## monoclinic ZrO2(001), 10.4 Å film
DFT-PBEsol results
IP: 7.1 eV

## tetragonal ordered Hf0.5Ti0.5O2(100) (No. 119), 7.8 Å film
rSCAN results
IP: 7.2 eV

## monoclinic BaSbCl(010) (No. 9), 5.3 Å film
PBEsol+D3(BJ) results
remark: doubtful: the cells may differ in a second way, such as a distortion that only some of them made, so their differences needn't come from the stated change
IP: 4.1 eV

## WAsBr, P substituting for As in a sheet, under +2% of biaxial strain in its plane, 1 in 12
DFT (LDA) results
remark: doubtful
IP: 6.1 eV

## orthorhombic Cd2ZnS2Se(010) (No. 44), 12.2 Å film
SCAN results
IP: 6.0 eV

## monoclinic GeSiN2O(100) (No. 4), 9.7 Å film
RPBE results
IP: 6.6 eV

## wurtzite InN (P63mc), (10-10) surface, 15.5 Å film
DFT-HSE06 results
IP: 5.7 eV

## trigonal Cs2PdC2(11-20) (No. 164), 8.6 Å film
HSE06@PBE results
IP: 3.3 eV

## Sn3SeS5 (R3), sheet, 1 layer
PBE+D3(BJ) results
remark: doubtful
IP: 6.6 eV

## rhombohedral Sb2Te3 (No. 166), ultrathin sheet, 3 layers
PBE+D3(BJ) results
IP: 4.6 eV

## beta-Ga2O3 (C2/m), (100) surface, 6.1 Å film
DFT-r2SCAN results
IP: 7.4 eV

## InGaAl2O6 (P-3m1), (10-10) surface, 8.2 Å film
DFT-PBE results
IP: 6.0 eV

## Ga2AlP3, (010) film, about 12 Å thick ({110} on the underlying cubic axes), with N for the outermost P
DFT-r2SCAN results
IP: 5.1 eV

## tetragonal CdSiBi2(110) (No. 122), 11.5 Å film
HSEsol results
IP: 4.6 eV

## wurtzite AlP (P63mc), (10-10) surface, 10.0 Å film
DFT-PBE results
IP: 5.7 eV

## monoclinic BaTeO3(001) (No. 11), 20.3 Å film
DFT (LDA) results
IP: 5.4 eV